| Formula | Space group | Method | Remark | E_f [eV per atom] |
|---|---|---|---|---|
| Lu2Pd5B4 | Fmmm | r²SCAN | - | -0.38 |
| TiSHCl | R3m | DFT-LDA | doubtful: it includes the strain energy of another functional's geometry | -1.34 |
| BaPb3O4 | P-62c | HSE | doubtful: it includes the strain energy of another functional's geometry | -1.52 |
| Ba6MgAu | I4/mmm | vdW-DF-cx | doubtful: it includes the strain energy of another functional's geometry | -0.14 |
| TiNb3Co7Al | R3m | GGA-PBEsol | - | -0.29 |
| In2Al3As3Bi2 | Imm2 | OFR2 | doubtful: it includes the strain energy of another functional's geometry | -0.22 |
| CsNa2P | R-3m | HSE | - | -0.29 |
| BeHg5Te6 | P3m1 | r²SCAN | - | -0.18 |
| RbK2Cu3Bi2 | R-3m | PET-MAD-S 1.6 (machine-learned potential) | - | -0.20 |
| PbZrP2O8 | C2/m | r²SCAN | - | -2.71 |
| RbLiIrCl6 | P-31m | GGA-PBEsol | - | -0.98 |
| Pb3Hg2S4Te | Imm2 | PET-OMat-S (machine-learned potential) | - | -0.24 |
| Na2MgBr2Cl2 | I4/mmm | PET-MAD-S 1.6 (machine-learned potential) | - | -1.92 |
| CaLaAg | I4mm | WC | doubtful: it includes the strain energy of another functional's geometry | -0.14 |
| Ni3Fe | Pmmm | GGA-PBEsol | - | -0.05 |
| Cd4HgSeTe4 | I4mm | DFT-LDA | - | -0.25 |